Simulation summary

Q: What does r2SCAN+U give for MgV3O6 (P1)?
A: The elastic constant (C11) is 232 GPa, the elastic constant (C12) is 71.7 GPa, the elastic constant (C13) is 94.1 GPa, the elastic constant (C22) is 188 GPa, the elastic constant (C23) is 86.2 GPa and the elastic constant (C33) is 284 GPa.

Q: What does DFT (r2SCAN) give for Y₂Au₃Al₄Si₂ (Cmmm, No. 65)?
A: The wavelength (dip in reflectance) is 480 nm and the reflectance (dip in reflectance) is 42 %.

Task: estimate the DFT (r2SCAN) result for Ba₃SnSb₂O₉ (P3̄m1, No. 164).
Answer: mean Bader charge (Ba) 1.60 e, mean Bader charge (Sn) 2.42 e, mean Bader charge (Sb) 2.50 e and mean Bader charge (O) -1.36 e

Task: estimate the DFT (r2SCAN) result for CaPt₂Ge (Cmcm, No. 63).
Answer: quadrupole coupling size (Ge) 18.5 MHz and highest NQR line (Ge) 3.05 MHz

Task: estimate the r2SCAN+rVV10 result for K₄LaCe₃S₈ (R3̄m, No. 166).
Answer: mean electron mass 4.00 electron masses

Task: estimate the r2SCAN shifted to the HSE06 gap result for Na2RhO2F (P-3m1).
Answer: refractive index at 589 nm (across c) 2.19 and refractive index at 589 nm (along c) 1.87

Task: estimate the r2SCAN+U result for CuMoO3F2 (P21/m).
Answer: electrons per atom (filled shells, F 2p) 5.7 and band centre from the valence band top (filled shells, F 2p) -2.77 eV

Task: estimate the r2SCAN+rVV10 result for TlCeFeS₃ (Cmcm, No. 63).
Answer: sizes of spin moments (with spin-orbit coupling, Ce) 0.76 μB and sizes of spin moments (with spin-orbit coupling, Fe) 3.20 μB

Task: estimate the DFT (r2SCAN) result for YSiO (R3̄m, No. 166).
Answer: hole mass (in the ab plane) 3.0 m_e and hole mass (along c) 0.40 m_e

Q: What does DFT (r2SCAN) give for HfPtAu₂ (Pmmn, No. 59)?
A: The mean interband ε2 from 800 to 2500 nm is 25.

Q: What does DFT (r2SCAN) give for Co3Ni (P-6m2)?
A: The interband ε2 (0.5 eV) is 43, the interband ε2 (0.75 eV) is 27, the interband ε2 (1 eV) is 27, the interband ε2 (1.25 eV) is 31, the interband ε2 (1.5 eV) is 40 and the interband ε2 (2 eV) is 31.

Task: estimate the DFT (r2SCAN) result for BaZn₂GaGe (I4mm, No. 107).
Answer: absorption of a small sphere in water (400 to 700 nm) 12 μm²/μm³ and absorption of a small sphere in water (700 to 1350 nm) 7.2 μm²/μm³